Calculated properties

Within r²SCAN, an As dangling bond (backed by one As, one Ga and one In) with added SH near the interface of Al2O3 on As-terminated In0.5Ga0.5As(001) (0.9 Å into the In0.5Ga0.5As from interface 1, the upper As-terminated (001) face of In0.5Ga0.5As against Al2O3) (remark: one site in one model; the site was built around H, so may be tight; a lower structure may be missing; the passivant also bonds to other atoms; not checked against measurements) is found to have a passivation reaction energy (negative if exothermic) exchanging atoms with orthorhombic S8 and H2 molecules (Fermi level at mid-gap of In0.5Ga0.5As) of -0.64 eV and a passivation energy ΔE_pass with H2S as precursor and 1/2 H2 as by-product (negative = exothermic), E_F at midgap of In0.5Ga0.5As of -0.36 eV.
Within r²SCAN+rVV10//rev-vdW-DF2, the elementary step Ti(CH3)Cl3* + * → TiCl3* + CH3* on Al-terminated Al3Ti(110) (remark: this method puts whole depositions too far uphill; may include the slab's own magnetism) is found to have a reaction energy for separately adsorbed reactants and products of 0.35 eV.
Within optB88-vdW//rev-vdW-DF2, RhCl(CO)2* dissociation to Rh(CO)2* + Cl* on the Al/Rh termination of RhAl(110), Cl-precovered at 5.9 nm⁻² (surface cell area 1.01 nm²) (remark: the same calculation in rev-vdW-DF2 missed its lab check on clean surfaces' barriers; the saddle has no imaginary mode on a rigid slab) is found to have a transition-state energy relative to the gas-phase reactant of -2.18 eV.
Within optB86b-vdW on r²SCAN geometries, Os migration by the vacancy mechanism in HfC [Fm-3m] (on C's site, paired with a vacancy of C) (remark: the same calculation in r2SCAN missed its lab check) is found to have an activation energy of diffusion at a fixed vacancy concentration of 2.14 eV.
Within PBEsol ΔSCF on r²SCAN+rVV10 geometries, a surface Hf atom (bonded to 4 F and 4 O, and to N of the adsorbate; 2.5 Å below the adsorbate-free surface's top heavy atom) beside intact adsorbed benzotriazole on fluorinated m-HfO2(-111) slab with 18.3 F atoms per nm² of surface (at a coverage of 0.76/nm²) (remark: its lab check passed, but had no case like this; the surface is metastable, as it has a lower form; its calibration, in a metal, may not carry over; a bond of the surface opens; less sure for a transition metal in a compound) is found to have a Hf 4f7/2 core-level binding energy (CLBE, from the surface's pre-adsorption vacuum level, aligned to one measured peak) of 24.30 eV.
Ru(10-10) with subsurface interstitial H (least strongly bound atom of the H adlayer (10.1 nm⁻², 7 per cell), lowest-energy site at a depth of 2.15 to 4.3 Å, other adatoms remaining on the surface) was studied in rev-vdW-DF2, where its z(H) − z(top atoms of clean surface) equals -3.81 Å, its shortest H–Ru distance equals 1.92 Å, its distance d_H–H to the nearest neighbouring H of the overlayer equals 5.05 Å and its QTAIM charge of H equals -0.17 e.
Within DD-PBE0 on HSE06 geometries, Be on Ga's site next to Mn on Ga's site in wurtzite GaN [P63mc] (charge +1, spin 1, about Cs symmetry, nucleus: Ga with 4 N at 1.92 to 2.02 Å, 3.16 Å from the atom with the most spin, mean of 2 alike) is found to have a ⁶⁹Ga quadrupole coupling constant of 26.2 MHz and a Voronoi atomic spin population ρ of 0.010 electrons.
F on O's site next to Y on Hf's site in HfSiO4 [I41/amd] (charge +1, spin 1/2, about Cs symmetry, nucleus: O with 1 Si at 1.60 Å and 2 Hf at 2.14 to 2.30 Å, 2.66 Å from the atom with the most spin, mean of 2 alike) was studied in PBEsol on HSE06 geometries, where its isotropic ¹⁷O hyperfine constant A_iso equals -1.53 MHz, its anisotropic part b of the ¹⁷O hyperfine interaction (A∥ = a_iso + 2b) equals -9.20 MHz and its Voronoi atomic spin population ρ equals 0.058 electrons.
the transition state of the gas-phase silylation Ni(CH2CHCH2)Cp + Si2Cl6 → Ni(SiCl3)Cp + SiCl3CH2CHCH2 (step 1 of the 2-step path with 2S+1 = 1) was studied in ωB97X-D3(BJ), where its Ni–C separation for the bond that undergoes scission in the reaction equals 2.04 Å, its nickel-carbon bond order from Mayer analysis for the bond that the reaction breaks equals 1.86, its length of the Si-Si bond cleaved in the reaction equals 2.56 Å, its MBO(Si–Si), bond broken by the reaction equals 0.61, its Ni–Si distance (bond formed in the reaction) equals 2.28 Å and its Mayer bond order for the nickel–silicon bond established in the course of the reaction equals 0.61.
Within HISS, C on O's site with added H near the interface of amorphous Al2O3 on amorphous InGaZnO4 (1.2 Å into the amorphous InGaZnO4 from interface 1) (remark: one site in one model; includes a wider rearrangement of the stack; its depth differs with its charge; not checked against measurements) is found to have an energy required to remove the H atom to a free neutral atom at fixed defect charge 0 of 1.80 eV.
Within ωB97M-V//r²SCAN+rVV10, the reaction Al(CH3)3(g) + NH2* → NH(Al(CH3)2)* + CH4(g) (exchange with a surface group; the two bonds swap partners) at a surface Al atom on otherwise H-covered AlN(0001) (H on three top atoms in four, a neighbouring Al bears H, 1.00 nm² cell) (remark: not checked against measurements; the surface rearranged as it relaxed) is found to have an energy of adsorption before reaction, with negative values for bound states of -1.80 eV.
Within ωB97X-D3(BJ), the transition state of the gas-phase reaction Ru(C2H5)Cp(CO)2 + SiCl(OSiH3)3 → Ru(C2H5)Cl(CO)2 + Si(OSiH3)3(cyclo[CHCHCHCHCH]) (singlet path; second reactant: a molecular model of a chloride; surface modeled: silica) is found to have a breaking ruthenium–carbon bond distance of 2.25 Å, a Ru–C Mayer BO (bond being broken) of 1.56, a breaking silicon–chlorine bond distance of 2.76 Å, a Si–Cl Mayer BO (bond being broken) of 0.34, a forming Ru–Cl bond length of 3.34 Å and a Mayer bond order of the forming Ru-Cl bond of 0.12.
An In atom (with a share of the trapped electrons; neighbours O at 2.02, 2.09 and 2.23 Å; nearest metal Ga at 2.69 Å; 1.57 Å from the defect) at an O vacancy holding one H (charge -1; as H on metal; the missing O was bonded to 3 In and 1 Ga; nearest metals In at 1.6 Å, Ga at 1.7 Å, In at 2.4 Å, In at 2.4 Å and Ga at 3.6 Å) in a-InGaO (In:Ga = 1:1) was studied in HSE06 on r²SCAN geometries (remark: such values missed their lab check, which had only other elements; a learned potential made the glass; metals trap two of the electrons, and in HSE06 such forms are almost never as stable as charge +1), where its nuclear quadrupole interaction constant C_Q(¹¹⁵In) equals 392 MHz and its η (EFG) equals 0.79.
Within HSE06, a Ge-centred dangling bond with Si₂Ge back-bonds near the SiO2/Si0.5Ge0.5(001) interface with Si0.5Ge0.5 at its own relaxed lattice constant (1.4 Å into the Si0.5Ge0.5 from interface 1, total charge 0, reaction: Ge-F + H2O → Ge-OH + HF) (remark: one path at one site in one model; not checked against measurements) is found to have an E_a,fwd of 1.03 eV, an activation energy for the reverse reaction, E_a,r of 0.85 eV and a total-energy change from initial to final state of 0.18 eV.
Within LAK on r²SCAN geometries, an O atom (bonded to 4 Zn; 2.82 Å from the defect) at interstitial H (charge -1; as H on metal; nearest metals Zn at 1.6 Å, Zn at 1.7 Å, Zn at 2.8 Å, Zn at 2.8 Å and Ga at 2.9 Å) in amorphous indium gallium zinc oxide with an atomic ratio of In:Ga:Zn = 1:3:6 (remark: such values missed their lab check; a learned potential made the glass; usually not the lowest form at this charge; includes a lasting rearrangement of the glass) is found to have a ¹⁷O NMR quadrupolar coupling parameter C_Q of 3.57 MHz.
P migration by the interstitial mechanism in MoN [Pnma] (at rest P takes a site of N and pushes that atom out) was studied in PBEsol on rescaled r²SCAN geometries (remark: not checked against measurements; the small cell strains the interstitial, raising its energy; the small cell strains the saddle, raising its energy; a lower path may have been missed; reaching this path from the most stable site may cost more), where its migration energy for three-dimensional diffusion excluding zero-point energy equals 4.25 eV and its 3D diffusion barrier with r2SCAN zero-point correction equals 4.23 eV.
Within optB86b-vdW, a 5-layer stack of WS2 in AbA CaC AbA CaC AcA stacking (sites lettered from the bottom, anions in capitals) (remark: not checked against measurements; this method probably binds layers somewhat too strongly) is found to have an interlayer binding energy per interface of 25.18 meV/Å².
The rearranged defect that replaces one Al with Cl in Al1 Au1 [P21/m] (β = 92°) was studied in r²SCAN (remark: another form has nearly the same energy), where its point-defect relaxation volume from a 240-site supercell calculation equals 16.5 Å^3, its minimum interatomic distance between the defect atom and Al equals 2.27 Å and its Q_Bader(Cl), defect atom equals -0.95 e.
Cu substituting for Ge in tetragonal germanium oxide (charge 0, spin 3/2, about Cs symmetry, nucleus: Ge with 6 O at 1.82 to 1.97 Å, 2.95 Å from the atom with the most spin) was studied in r²SCAN on HSE06 geometries (remark: the isotropic part lacks core polarization), where its a_iso(⁷³Ge) equals 5.04 MHz and its anisotropic ⁷³Ge hyperfine coupling constant b (A∥ = a + 2b) equals -0.09 MHz.
Ag_Ge at the 90° Shockley partial in germanium (Ge) [Fd-3m] (Burgers vector 1/6⟨112⟩, line along ⟨110⟩, glide plane (111), core structure: glide set, with the single-period reconstruction, one defect per 16.1 Å of line) was studied in r²SCAN, where its Ag nearest-neighbour distance at the dislocation core (q = -1) equals 2.49 Å, its Löwdin Q(Ag), core site, charge state -1 equals 0.74 e, its distance r from the core center, most stable site, charge state -1 equals 1.3 Å and its Voronoi excess volume, before segregation, of its most favourable core site at charge -1 equals -0.6 %.
Within RPBE ΔSCF on r²SCAN+rVV10 geometries, an O atom (bonded to H and C) of intact adsorbed HCOOH on uncovered (111) face of palladium (at a coverage of 0.95/nm²) (remark: not checked against measurements) is found to have an O 1s BE shift (adsorbate-free surface WF added, ref. O bound to H and C in HCOOH gas) of -2.53 eV.
Within r²SCAN, the Ga–B complex (Ga_{Si}–B_{Si}) in 4H-carborundum (4H, q = 0, Si site (4 × C at 1.89–1.90 Å)) is found to have a Q_C (Bader, single atom at r = 6.3 Å from the defect centre) of -2.73 e.
The 11 O atoms (those within 4 Å of the defect) at an O vacancy holding one H (charge -1; as H on metal; the missing O was bonded to 3 Ga; nearest metals Ga at 1.6 Å, Ga at 1.8 Å, Ga at 2.5 Å, Ga at 3.4 Å and Ga at 3.6 Å) in a-InGaO (In:Ga = 1:5) was studied in r²SCAN (remark: not checked against measurements; a learned potential made the glass; metals trap two of the electrons, and in HSE06 such forms are almost never as stable as charge +1; without the cell's charged background, about 0.2 eV higher per unit of positive charge), where its average defect-induced change in the initial-state O 1s binding energy of the same atoms equals -0.20 eV.
a polar Pca2_1 ZrO2(001) slab between two RuAl(110) electrodes held at the same potential (8 cation planes thick, CsCl-type RuAl strained to fit the film, abrupt single-domain model, polarization counted from cubic fluorite, polarized from bottom to top, with one O moved from the film's outermost layer into the electrode at the top interface, one per 80 Å², neutral cell) was studied in r²SCAN+rVV10 (remark: this method missed its lab check; includes a change in the film far from the defect; includes a slide or shear of the stack), where its energy with that O displaced into the electrode, relative to leaving it in place equals 1.96 eV.
the first transition state of NH2O⁻-induced aqueous scission of the Si-Si bond in SiH(SiH3)(OH)-SiH3, a silicon cluster model (3 further explicit waters, etchant at 1 mol/L, associative path; at this point: Si-O forms and H transfer) was studied in ωB97M-V/SMD//B3LYP-D4, where its Si(central)–Si(leaving) Wiberg index equals 0.94, its q_IAO(central Si) equals 0.72 e, its IAO atomic charge on the departing Si atom equals 0.32 e and its Wiberg bond index of the forming Si–O bond equals 0.19.
An O atom (bonded to 1 In and 3 Zn at 1.93 to 2.24 Å) in a-InZnO (In:Zn = 2:1) (quenched structure 6, no defects) was studied in r²SCAN (remark: such values missed their lab check; a learned potential made the glass), where its ¹⁷O NMR quadrupolar coupling parameter C_Q equals 1.22 MHz and its η (EFG) equals 0.44.
N substituting for O in rhombohedral lanthanum aluminum oxide [R-3c] (M_tot = 1 μ_B at q = +2, M_tot = 2 μ_B at q = +1, metastable state at q = +1) was studied in HSE06 (remark: one charge is never the lowest (negative U); a lower electronic state was found; such energies were too low in their lab check), where its Franck-Condon photoionization energy for electron release from charge +1 equals 2.34 eV and its E_em for hole capture at q = +1 (vertical, if radiative) equals 3.13 eV.
wurtzite AlN co-doped with Sr (8.33% of cation sites) and Ti (8.33% of cation sites) (zero stress, single Al40Sr4Ti4N48 SQS, homogeneous polarization switching via the nonpolar h-BN-like phase) was studied in PBEsol (remark: not checked against measurements), where its energy barrier for polarization reversal equals 216.0 meV per formula unit, its ΔE between final and initial polarization states, E_final − E_initial, with dopants kept on their original sites equals 19.3 meV per formula unit and its P_s = ΔP/2 along the c axis equals 125.8 μC/cm2.
Within PBEsol, Pr-substituted polar orthorhombic HfO2 with Pr on 18.8% of cation sites and 4.69% of the O sites vacant to compensate it (zero stress, one Hf26Pr6O61 special quasirandom structure (SQS)) (remark: the polar phase is strongly distorted) is found to have an average low-frequency dielectric constant at constant strain of 24.5, a clamped static relative permittivity along a (long axis) of 23.1, a low-frequency dielectric constant along [010], clamped cell of 25.4 and a static dielectric constant along the polar c axis at fixed strain of 25.1.
the Si(NH2)2–NH linkage (Si–N) in the cyclic silicon nitride cluster Si(NH2)2NH(SiH2NH)3 cleaved by HF together with H3O⁺ in aqueous solution (reactants plus 3 explicit H2O, preformed etchant complex conc. 1 M, associative mechanism) was studied in ωB97M-V/C-PCM//B3LYP-D4 (remark: this method missed its lab check), where its Gibbs free energy of association of the separated reactants into the reactant complex at 25 °C equals -34.3 kJ/mol, its relative Gibbs energy of TS1 (Si-O formation, 25 °C, separated reactants taken as zero) equals -20.8 kJ/mol, its relative free energy ΔG of the adduct IM1 at 25 °C (separated reactants taken as zero) equals -40.1 kJ/mol, its TS2 free energy vs. free reactants (2 H transfers, 25 °C) equals -40.9 kJ/mol, its ΔG(IM2) relative to isolated reactants (adduct, T = 25 °C) equals -76.4 kJ/mol and its G_rel of the 3rd TS (3 H transfers, T = 25 °C, separated reactants as reference) equals -35.0 kJ/mol.
Within PW6B95-D3(BJ)//ωB97X-D3(BJ), the pre-reactive complex in the gas-phase reaction of Al(CH3)2Cl with CH3C(O)OH forming Al(CH3C(O)O)(CH3)Cl and CH4 (in the singlet electronic state) (remark: not checked against measurements) is found to have an enthalpy relative to the separated reactants at 298 K of -119.4 kJ/mol.
Within HSE06, the O-site F dopant in a-In2O3 (O site, originally CN = 4 with r(O–In) = 2.10, 2.18, 2.21, 2.22 Å) (remark: a learned potential made the glass; not checked against measurements; one site in one model; one of its charges may have a lower form; in a larger cell the conduction band may take its electrons; includes a lasting rearrangement of the glass) is found to have a (1+/1-) level's depth below the conduction band minimum of -1.17 eV.